Relaxed structures from a DFT study of the aqueous cleavage of the In-P bond of In(OH)2(H2O)-PH2 (a cluster model of InP) by HF; 6 further explicit waters

They can include metastable forms and fragments. Learned potentials proposed many of the starting structures.

The reactants' complex (1 F, 19 H, 1 In, 9 O and 1 P atoms, singlet), relaxed in B3LYP-D4 in a continuum of water:
31
pbc="F F F"
O 1.627 0.838 -0.191
In 0.62 1.089 1.721
O 1.528 -0.543 2.619
O -1.334 0.205 1.286
P 0.346 3.497 2.313
F -1.51 0.828 -2.655
O 0.533 2.278 -2.101
O -1.336 -2.27 0.369
O 1.21 -2.784 1.287
O -0.791 -1.594 -2.253
O -2.742 1.531 -0.511
O 1.739 -1.612 -1.149
H 1.236 1.401 -0.928
H 1.304 -0.581 3.561
H -1.331 -0.746 0.951
H -1.874 0.737 0.625
H 1.683 3.611 2.786
H -0.188 3.193 3.596
H -1.196 -2.111 -0.594
H 1.099 2.351 -2.884
H -0.254 1.724 -2.386
H -0.469 -2.601 0.698
H -1.09 -0.654 -2.453
H 1.355 -1.978 1.872
H 1.631 -3.536 1.728
H 1.62 -2.149 -0.331
H -1.048 -2.133 -3.016
H -2.632 2.49 -0.422
H -2.29 1.289 -1.373
H 1.682 -0.105 -0.548
H 0.871 -1.667 -1.615

The products' complex (1 F, 19 H, 1 In, 9 O and 1 P atoms, singlet), relaxed in B3LYP-D4 in a continuum of water:
31
pbc="F F F"
O 0.338 -1.688 1.396
In 0.978 0.37 0.597
O -1.052 0.821 0.441
O 1.766 -0.818 -1.055
P -0.896 1.52 -3.372
F 1.734 2.112 -0.317
O -1.948 0.974 2.98
O 2.057 0.507 2.354
O 2.626 1.189 -2.625
O -1.949 -1.606 -0.129
O -0.149 -2.368 -2.022
O 0.129 -0.65 3.916
H 0.16 -1.53 2.36
H -1.2 1.557 -0.172
H 2.122 -0.22 -1.767
H 1.06 -1.404 -1.472
H -0.622 2.388 -2.282
H -2.265 1.344 -3.035
H -0.464 0.35 -2.698
H -1.68 0.959 2.021
H -2.825 0.563 3.003
H 3.59 1.263 -2.7
H 2.419 1.4 2.458
H -2.89 -1.78 0.017
H 2.381 1.717 -1.825
H -1.797 -0.629 0.021
H -0.532 -1.906 0.987
H -0.424 -2.072 -2.903
H -0.904 -2.138 -1.425
H -0.653 -0.091 3.695
H 0.89 -0.135 3.55

An intermediate (1 F, 19 H, 1 In, 9 O and 1 P atoms, singlet), relaxed in B3LYP-D4 in a continuum of water:
31
pbc="F F F"
O -0.314 -0.589 -0.805
In -0.757 1.247 0.134
O 1.481 1.631 0.435
O -2.995 0.505 0.34
P -1.325 3.482 -0.851
F -0.739 0.86 2.185
O 1.044 -2.243 0.729
O 1.149 -0.15 -2.988
O -3.059 -1.997 1.282
O 2.803 -0.397 1.637
O -0.799 -1.734 2.749
O 2.53 1.979 -2.032
H -1.144 -1.024 -1.053
H 1.915 1.792 -0.447
H -3.07 -0.435 0.674
H -3.448 0.518 -0.518
H -2.294 2.941 -1.741
H -0.266 3.412 -1.799
H -0.125 -2.073 2.12
H 0.53 -1.66 0.089
H 1.259 -3.058 0.254
H 0.592 -0.361 -2.181
H 1.709 -0.93 -3.123
H -2.26 -1.982 1.876
H -3.81 -2.181 1.865
H 3.688 -0.522 1.264
H 2.268 -1.163 1.308
H 1.991 0.893 0.868
H -0.755 -0.754 2.623
H 2.144 2.774 -2.432
H 2.057 1.218 -2.46

An intermediate (1 F, 19 H, 1 In, 9 O and 1 P atoms, singlet), relaxed in B3LYP-D4 in a continuum of water:
31
pbc="F F F"
O 2.367 0.856 -0.495
In 0.531 0.713 0.449
O -1.259 0.248 -0.525
O 0.936 -1.461 0.88
P 0.199 1.148 3.002
F -0.038 3.262 -2.362
O -1 -2.32 2.508
O 0.149 2.89 0.023
O -0.255 -0.815 -2.833
O -2.89 -0.805 1.307
O 1.536 1.281 -3.073
O 1.13 -2.699 -1.483
H 2.857 0.027 -0.379
H -1.681 1.069 -0.821
H 0.979 -1.992 0.034
H 0.23 -1.866 1.459
H -1.137 1.074 3.427
H 0.609 2.414 3.453
H 0.863 0.263 3.867
H -1.769 -1.837 2.102
H -1.222 -3.261 2.441
H 0.073 3.078 -1.019
H 0.862 3.458 0.355
H 0.4 -0.1 -3.032
H -0.718 -0.466 -2.028
H -3.589 -1.294 0.847
H -2.32 -0.412 0.583
H 0.935 2.051 -2.885
H 1.941 1.097 -2.187
H 0.661 -3.543 -1.564
H 0.622 -2.058 -2.053

An intermediate (1 F, 19 H, 1 In, 9 O and 1 P atoms, singlet), relaxed in B3LYP-D4 in a continuum of water:
31
pbc="F F F"
O -0.586 -1.494 0.933
In 0.626 0.243 0.121
O -0.677 1.55 1.166
O 1.897 0.101 2.043
P 2.159 2.34 -0.715
F -2.998 -0.509 -1.264
O -1.645 -2.776 -1.197
O 1.86 -1.223 -0.751
O -0.679 0.365 -1.724
O 0.449 -1.897 -2.854
O -2.87 -0.037 1.331
O 0.441 1.761 3.546
H -0.882 -2.075 0.175
H 2.737 -0.857 -0.939
H 1.452 0.633 2.761
H 1.965 -0.808 2.375
H 2.965 2.963 0.256
H 3.102 2.101 -1.733
H 1.47 3.45 -1.242
H 0.949 -2.142 -3.645
H -2.245 -1.987 -1.28
H -1.634 0.063 -1.536
H -3.031 -0.206 0.365
H -2.181 0.676 1.322
H -0.334 -0.303 -2.36
H -0.958 -2.626 -1.881
H -1.439 -1.108 1.264
H 1.118 -1.714 -2.123
H -0.797 2.378 0.678
H -0.095 1.775 2.697
H -0.138 1.36 4.212

An intermediate (1 F, 19 H, 1 In, 9 O and 1 P atoms, singlet), relaxed in B3LYP-D4 in a continuum of water:
31
pbc="F F F"
O 1.175 0.546 1.159
In -0.413 0.422 -0.468
O -1.811 1.324 0.824
O -1.09 -1.55 0.509
P -2.357 0.157 -2.389
F 0.299 2.258 -1.265
O -1.753 0.822 3.402
O 0.952 -0.726 -1.639
O 2.901 2.664 -1.294
O 3.272 0.007 -0.473
O 0.276 -3.224 -1.13
O 0.018 -1.13 2.965
H 0.97 -0.097 1.88
H -1.847 2.276 0.649
H -0.715 -1.589 1.423
H -0.676 -2.299 0.005
H -1.975 -0.165 -3.707
H -3.336 -0.83 -2.159
H -3.178 1.278 -2.625
H -1.807 1.042 2.418
H -2.648 0.546 3.653
H 3.101 3.324 -0.613
H 0.903 -0.451 -2.567
H 2.508 -0.343 -1.007
H 1.913 2.561 -1.271
H 3.316 0.951 -0.75
H 2.048 0.292 0.759
H -0.263 -3.592 -1.846
H 0.583 -2.326 -1.458
H -0.653 -0.472 3.297
H 0.287 -1.676 3.717

The products' complex (1 F, 19 H, 1 In, 9 O and 1 P atoms, singlet), relaxed in B3LYP-D4 in a continuum of water:
31
pbc="F F F"
O 0.992 1.351 1.502
In -0.54 0.491 0.05
O -2.063 0.509 1.494
O -0.047 -1.578 0.916
P -1.518 0.685 -4.415
F -1.027 2.366 -0.733
O -1.539 -0.014 4.012
O 1.005 0.158 -1.371
O 0.945 -0.69 3.303
O 1.585 -2.399 -1.091
O -1.954 -0.653 -1.379
O 3.056 1.407 -0.247
H 1.858 1.423 1.02
H -2.559 1.338 1.424
H 0.407 -1.453 1.784
H 0.601 -2.028 0.315
H -0.229 1.221 -4.663
H -1.645 0.02 -5.66
H -2.235 1.848 -4.792
H -1.782 0.188 3.052
H -2.116 -0.747 4.275
H 1.54 -1.002 4
H 0.738 0.473 -2.247
H 2.529 -2.488 -0.89
H 0.063 -0.502 3.728
H 1.45 -1.432 -1.321
H 1.131 0.694 2.228
H -2.886 -0.562 -1.12
H -1.9 -0.304 -2.299
H 2.371 0.915 -0.789
H 3.765 0.766 -0.085

The reactants' complex (1 F, 19 H, 1 In, 9 O and 1 P atoms, singlet), relaxed in B3LYP-D4 in a continuum of water:
31
pbc="F F F"
O 1.558 0.855 -0.666
In 0.42 1.135 1.28
O 1.456 -0.506 2.031
O -1.419 0.36 0.378
P 0.516 3.63 1.452
F -1.809 0.99 -2.037
O 0.297 2.411 -2.464
O -1.595 -2.296 0.056
O 1.024 -2.746 0.75
O -1.235 -1.47 -2.594
O -1.016 0.929 3.255
O 1.397 -1.6 -1.73
H 1.17 1.467 -1.351
H 1.259 -0.605 2.975
H -1.483 -0.638 0.354
H -1.574 0.656 -0.581
H 1.905 3.679 1.148
H 0.719 3.62 2.86
H -1.538 -2.194 -0.919
H -0.566 1.92 -2.338
H 0.141 3.3 -2.111
H -0.696 -2.597 0.328
H -1.495 -0.511 -2.478
H 1.221 -1.923 1.3
H 1.482 -3.487 1.174
H 1.32 -2.133 -0.906
H -1.585 -1.753 -3.451
H -1.332 0.022 3.398
H -0.539 1.157 4.07
H 1.506 -0.062 -1.064
H 0.492 -1.609 -2.12
